Simulation summary

adlayer of atomic Cu on Al/Cu-terminated θ-CuAl2(101), in-plane cell area 1.41 nm²; rev-vdW-DF2 (remark: not checked against measurements; the surface itself rearranges; at best metastable in rev-vdW-DF2; lies above a mixture of thinner and denser layers in rev-vdW-DF2; may be far too high, as forms that rebuild the surface were set aside); mean formation energy per adsorbate (14.9 per nm², against Cu(s)): 0.17 eV; mean formation energy per adsorbate (21.3 per nm², against Cu(s)): 0.09 eV